Calculated properties

DFT (PBEsol) predicts that the Ruddlesden-Popper phase Sr₄Ti₃O₁₀ ((001) film at -1% biaxial strain, space group Cmce, the ideal Ruddlesden-Popper cell's axes a ≤ b, single domain at 0 K and fixed strain) (remark: the same calculation in r2SCAN+rVV10 missed its lab check) has a lowest principal static dielectric constant of 45.8, an intermediate principal static dielectric constant of 155 and a highest principal value of the static permittivity tensor of 163.

rev-vdW-DF2 gives cleavage of nitrogen from surface-bound CH₂N, with CH₂ and N both staying adsorbed, on TaSi₂(101̄2) terminated by silicon a C-N bond length in the transition state (breaking bond) of 1.90 Å, a ν_imag of the transition state (magnitude, slab frozen) of 535 cm⁻¹, a net Bader charge of the adsorbate at the transition state of -1.97 e and a zero-point energy contribution to the forward activation barrier of -0.07 eV.